{"formula": "Ni3Sn2Sb(100)", "sg": "Cmcm", "case": "film thickness 11.8 Å", "xc": "HISS", "calculated band gap [eV]": 0.00}
{"formula": "CrIr5", "sg": "P-62m", "case": "(10-10) surface, 8.1 Å film", "xc": "HSE06", "remark": "doubtful: it includes the strain energy of another functional's geometry", "surface energy [J/m²]": 2.65}
{"formula": "Ga2BiSbO8(010)", "sg": "Cmmm", "case": "film thickness 10.0 Å", "xc": "r2SCAN", "electron affinity [eV]": 6.94}
{"formula": "BaNi4Au8", "sg": "I4/mmm", "case": "neutral Ni-on-Au antisite defect (14-fold site), 26-atom host supercell, chemical potentials taken from the elemental phases", "xc": "HSE06", "remark": "doubtful: it includes the strain energy of another functional's geometry", "formation energy [eV]": 0.91}